DFT results

HSE06 ΔSCF on r2SCAN+rVV10 geometries gives a surface N atom (bonded to 2 H and 2 Hf, and to Hf of the adsorbate; level with the adsorbate-free surface's top heavy atom) beside intact adsorbed Hf(NMe2)4 on aminated monoclinic HfO2(001) slab with 3.8 NH2 and 3.8 OH per nm², both in bridge sites (areal coverage of 0.95 per square nanometer) (remark: its lab check passed, but had no case like this; the surface is metastable, as it has a lower form; at best metastable, as a reacted form is lower) a N 1s core-level binding energy (CLBE, from the surface's pre-adsorption vacuum level, aligned to one measured peak) of 402.38 eV.

r2SCAN ΔSCF on r2SCAN+rVV10 geometries predicts that a surface N atom (bonded to 2 Si, and to Si of the adsorbate; 0.2 Å below the adsorbate-free surface's top heavy atom) beside reacted SiHCl3 (split into Cl2HSi (on N and Si) and Cl (on Si)) on clean β-Si3N4(0001) surface (areal coverage of 0.67 per square nanometer) (remark: its lab check passed, but had no case like this; the surface is metastable, as it has a lower form; other products may be lower) has a N 1s core-level binding energy (CLBE, from the surface's pre-adsorption vacuum level, aligned to one measured peak) of 403.66 eV, a ΔEB(N 1s) relative to the substrate line of 1.02 eV, a N 1s core-level shift excluding final-state screening, relative to the same line of the substrate of 0.94 eV and a relaxation contribution to the N 1s chemical shift with respect to the substrate peak of 0.08 eV.

r2SCAN ΔSCF on r2SCAN+rVV10 geometries predicts that an N atom (in a molecule with no bond to the surface; bonded to 2 C and Si; accepting an H bond from O) of intact adsorbed SiH3(NEt2) on SiO2(101) (α-cristobalite, single SiOH: 4.9 nm⁻²) (areal coverage of 0.61 per square nanometer) (remark: its lab check passed, but had no case like this) has a N 1s core-level binding energy (CLBE, from the surface's pre-adsorption vacuum level, aligned to one measured peak) of 404.40 eV.

PBEsol ΔSCF on r2SCAN+rVV10 geometries gives an N atom (in C6H18N3Zr; bonded to 2 C and Zr; one of 3 alike) of the adsorbed product of the step O-H* + Zr(NMe2)4 → O-Zr(NMe2)3* + HNMe2 on hydroxylated wurtzite ZnO(10-10) with 3.0 terminal OH, 3.0 bridging OH and 3.0 H2O per nm² (areal coverage of 0.75 per square nanometer) (remark: its lab check passed, but had no case like this; the product may have lower forms) a N 1s core-level binding energy (CLBE, from the surface's pre-adsorption vacuum level, aligned to one measured peak) of 402.23 eV.

HSE06 ΔSCF on r2SCAN+rVV10 geometries predicts that an N atom (bonded to 2 C and Si, and to Ga of the surface; one of 2 alike) of intact adsorbed SiMe2(NMe2)2 on clean β-Ga2O3(010) surface (areal coverage of 0.73 per square nanometer) (remark: its lab check passed, but had no case like this; the surface is metastable, as it has a lower form; at best metastable, as a reacted form is lower) has a N 1s core-level binding energy (CLBE, from the surface's pre-adsorption vacuum level, aligned to one measured peak) of 406.13 eV.

r2SCAN ΔSCF on r2SCAN+rVV10 geometries predicts that an N atom (bonded to O and Co, and to Ir of the surface) of intact adsorbed Co(CO)3(NO) on Ir(111) with a quarter monolayer of O adsorbed at fcc hollows in a (2×2) pattern (areal coverage of 0.98 per square nanometer) (remark: its lab check passed, but had no case like this; partly dissociated, with a bond stretched by over 18%; at best metastable, as a reacted form is lower) has a BE(N 1s) relative to the Fermi edge with single-line experimental calibration of 399.86 eV.

r2SCAN ΔSCF on r2SCAN+rVV10 geometries predicts that a surface N atom (bonded to 2 H and Ga, and to Ga of the adsorbate; donating 2 H bonds to N; level with the adsorbate-free surface's top heavy atom) beside the adsorbed product of the step N-GaMe2* + NH3 → N-GaMe(NH2)* + CH4 (earlier: GaMe3 binds at N-H and loses Me as CH4) on GaN(10-10), with one NH2 on each top Ga and one H on each top N (coverage 1.01 per nm²) (remark: its lab check passed, but had no case like this; the product may have lower forms) has a N 1s core-level binding energy (CLBE, from the surface's pre-adsorption vacuum level, aligned to one measured peak) of 402.60 eV, a ΔEB(N 1s) relative to the substrate line of 1.53 eV, a N 1s core-level shift excluding final-state screening, relative to the same line of the substrate of 0.32 eV and a relaxation contribution to the N 1s chemical shift with respect to the substrate peak of 1.21 eV.

PBEsol ΔSCF on HSE06 geometries predicts that an added N atom (bonded to 1 O at 1.54 Å and 3 Al at 1.89 to 1.96 Å; 5.3 Å into the amorphous Al2O3 from the interface) at an O vacancy with added N (charge +1; 5.3 Å into the amorphous Al2O3 from the interface) in a stack of amorphous Al2O3/amorphous InGaZn4O7 heterostructure (remark: atoms' shifts narrowly missed their lab check; one small model of the interface; a final state kept from drawing electrons into an empty level) has a core-level N 1s binding energy (on a scale that puts the mean O 1s line of the amorphous Al2O3 at 531 eV, calibrated to one measured line of each element) of 399.07 eV.